compound; symmetry; case; method; remark; computed band gap [eV]
tetragonal Al2MgGeN4; I-42m; (100) slab, film thickness 11.3 Å; HSE06; -; 0.90
trigonal Zn2MgF6; P-31m; (10-10) slab, film thickness 17.7 Å; r2SCAN; -; 5.12
hexagonal Ag2AuPt; P-6m2; -; r2SCAN; -; 0.00
monoclinic IrSrO4; C2/c; (001) slab, film thickness 10.2 Å; r2SCAN; doubtful: the gap is so narrow that the bands may be crossed or inverted; 0.14
rhombohedral scandium monoxide; R-3m; (10-10) slab, film thickness 9.5 Å; PBEsol; -; 0.00
monoclinic In5Ag4; C2/m; -; r2SCAN; -; 0.00
trigonal Mo2Li2RbCsO8; P3; -; TASK; -; 5.61
Co5GaAl4; P4/mmm; (110) surface, 4.0 Å film; HSE06; -; 0.00
monoclinic Fr2SbAs2; C2/m; -; MN12-SX; -; 0.67
monoclinic AlInSe3; Cc; -; HSE06; -; 2.19
tetragonal Nb2Hf3C3N2; I4/mmm; -; LDA; -; 0.00
tetragonal CaSr4O5; I4/m; (110) slab, film thickness 5.6 Å; r2SCAN; -; 2.38